{"formula": "N on O's site with added H near the interface of amorphous Al2O3 on amorphous InGaZnO4", "case": "2.7 Å into the amorphous InGaZnO4 from interface 2", "xc": "hybrid DFT (HSE06)", "remark": "one site in one model; shallow levels aren't counted; includes a wider rearrangement of the stack; its depth differs with its charge", "stable charge with the Fermi level at the VBM of amorphous InGaZnO4 [e]": 4, "stable charge with the Fermi level at the CBM of amorphous InGaZnO4 [e]": 0.00}